formula; symmetry; method; magnetic moment per atom [μ_B/atom]
TlH₃S₂; Pmma, No. 51; r2SCAN+rVV10; 0.00
AlNaSiO₄; P2₁, No. 4; r2SCAN+rVV10; 0.00
lithium tetrafluoroaluminate (LiAlF₄); P2₁/c, No. 14; r2SCAN+rVV10; 0.00
silicon oxide phosphate (Si₅O(PO₄)₆); R3̄, No. 148; r²SCAN; 0.00
Zr₃Rb₂Se₅; P3̄m1, No. 164; r2SCAN+rVV10; 0.00
Ni₂GeP₅; C2/m, No. 12; r²SCAN; 0.00
Mg₂CaI₃Br₃; P31m, No. 157; r2SCAN+rVV10; 0.00
Sn₂As; P3̄m1, No. 164; r2SCAN+rVV10; 0.00
CdHg₃; P6₃/mmc, No. 194; r2SCAN+rVV10; 0.00
In₂Ba; P6₃/mmc, No. 194; r²SCAN; 0.00
Mo₂NaS₄; C2/m, No. 12; r²SCAN; 0.00
BaPd2H3; Cmmm; r²SCAN; 0.00
2H-gallium(III) arsenide; -; r2SCAN+rVV10; 0.00
half-Heusler NiMgSb; F4̄3m, No. 216; GGA-PBEsol; 0.00
AuCs₂F; R3̄m, No. 166; r2SCAN+rVV10; 0.00
TcLaB₂; Amm2, No. 38; r2SCAN+rVV10; 0.00
Na2Sr2Pd; I4/mmm; r²SCAN; 0.05
AgBiO3; R-3; r²SCAN; 0.00
BiGeVO6; P312; r2SCAN+rVV10; 0.00
Pb₃Sr₂; P4/mbm, No. 127; r²SCAN; 0.00
Rb2Pb2O3; I213; r2SCAN+rVV10; 0.00
padmaite (PdBiSe); -; r²SCAN; 0.00
Sc2PdIn; Fm-3m; r²SCAN; 0.00
K5Ti3O6F5; P21; r2SCAN+rVV10; 0.00
NbZrSc₂N₄; P4/mmm, No. 123; r²SCAN; 0.00
YCaNaSe₃; Imm2, No. 44; r2SCAN+rVV10; 0.00
CaNCl; C2/m, No. 12; r²SCAN; 0.00
zinc metagermanate (ZnGeO₃); Pmma, No. 51; r²SCAN; 0.00
CuAgTl₂I₄; I4̄2m, No. 121; r2SCAN+rVV10; 0.00
HfBe₂F₈; I4̄, No. 82; r²SCAN; 0.00
AlLuCO; R3̄m, No. 166; r²SCAN; 0.00
Ruddlesden-Popper Zn₂K₃F₇; -; r²SCAN; 0.00